DFT results

At the PBEsol ΔSCF on r²SCAN+rVV10 geometries level, a surface Hf atom (bonded to 3 F and 3 O, and to Cl of the adsorbate; 2.6 Å below the adsorbate-free surface's top heavy atom) beside intact adsorbed TiCl4 on F/a-HfO2 at 6.7 F atoms nm⁻² (adsorbed at an areal density of 0.84/nm²) (remark: its lab check passed, but had no case like this; one small patch, and a learned potential made the glass; the surface is metastable, as it has a lower form; its calibration, in a metal, may not carry over; a bond of the surface opens; less sure for a transition metal in a compound) shows a Hf 4f7/2 BE (vs. E_vac of the adsorbate-free surface, one-point calibration to experiment) of 21.87 eV.